DFT results

Ir(100) slab, initially bare, with N surface coverage of 3.4 atoms per square nanometre, 1.18 nm² cell by r2SCAN+rVV10 (remark: a rebuilt layer, which a real surface needn't reach; this method missed its lab check on level shifts) → work function 5.60 eV, change in work function from the unmodified surface -0.14 eV
Si(OH)2F-OSi(OH)3 + HF2⁻ + NH4⁺ reaction (aqueous, Si-O cleavage, SiO2 cluster model), 3 further explicit waters, etchant at 1 mol/L, its parts already together, associative path by LC-ωPBE-D3(BJ)/SMD//B3LYP-D4 (remark: this method missed its lab check) → Gibbs energy of the reactant complex relative to the separated reactants (25 °C) 7.4 kJ/mol
amorphous In-Ga-O with In:Ga = 1:2, H atom (of a hydroxyl; nearest O at 0.985 and 1.82 Å; its O has Ga at 1.95 Å (which has 5 O), In at 2.21 Å (5 O)) at interstitial H (charge -1; as a hydroxyl; nearest metals Ga at 2.4 Å, Ga at 2.6 Å, In at 2.6 Å, Ga at 2.7 Å and In at 3.0 Å) by HSE06 on r2SCAN geometries (remark: such values missed their lab check, which had only other elements; a learned potential made the glass; metals trap two of the electrons, and in HSE06 such forms are almost never as stable as charge +1) → quadrupole coupling C_Q of ²H 0.232 MHz, field-gradient asymmetry η 0.05
bare CoSi2(111), ending in a Si-Co-Si trilayer, surface Si atom (bonded to 3 Co and 2 Si, and to N of the adsorbate; 0.1 Å above the adsorbate-free surface's top heavy atom; one of 3 alike) beside intact adsorbed ZrCp(NMe2)3, coverage 0.91 per nm² by r2SCAN ΔSCF on r2SCAN+rVV10 geometries (remark: its lab check passed, but had no case like this; partly dissociated, with a bond stretched by over 18%) → core-level Si 2p3/2 binding energy (from the Fermi level, calibrated to one measured line) 99.38 eV, core-level Si 2p3/2 binding-energy shift (relative to the substrate's own line) -0.01 eV, initial-state part of the Si 2p3/2 shift (relative to the substrate's own line) -0.05 eV, final-state (screening) part of the Si 2p3/2 shift (relative to the substrate's own line) 0.04 eV
PtSSe (Se-Pt-S from the bottom) on SnS2 bilayer with the SnS2 layer on AbC and the PtSSe layer on BcA sites, sites lettered from the bottom, anions in capitals, strained to a common lattice by optB86b-vdW (remark: not checked against measurements) → valence band maximum relative to the vacuum above -6.501 eV, conduction band minimum relative to the vacuum above -6.030 eV
a (100) superlattice of anatase TiO2 and HfO2, 2 and 2 cation planes in turn, stress-free, space group Pmna, the ideal anatase cell's axes, single domain at 0 K and fixed strain by DFT-LDA (remark: the same calculation in r2SCAN+rVV10 missed its lab check; functionals give different space groups) → mean static permittivity 41.9, static permittivity normal to the layers 23.7, static permittivity along a 23.7, static permittivity along b 81.6, static permittivity along c 20.4
TiN/o-Hf0.5Zr0.5O2/TiN stack in short circuit ((001)-oriented Pca2_1 film, Ti-terminated (111) electrodes), 8 cation planes thick, ordered alloy, rock-salt TiN strained to fit the film, abrupt single-domain model, polarization counted from cubic fluorite, with 1/2 N added for each outermost cation at its top interface, at the top electrode by LDA on r2SCAN+rVV10 geometries (remark: the same calculation in r2SCAN+rVV10 missed its lab check; a band edge is near the Fermi level in r2SCAN+rVV10, so carriers may spill into the film; electrons in the film probably pin an interface's barrier; includes any change in the interface's bonding) → change in the electron barrier on polarization switching (pointing away from the electrode minus toward it) 0.80 eV
protolysis reaction WCl5(g) + CH3C(O)OH(g) → W(CH3C(O)O)Cl4(g) + HCl(g) by ωB97X-D3(BJ) → W-O distance (new bond in the first product) 2.10 Å, W-O Mayer bond order (new bond in the first product) 1.24, Hirshfeld charge on the W in the first product 0.55 e, H-Cl distance (new bond in the second product) 1.28 Å, H-Cl Mayer bond order (new bond in the second product) 0.99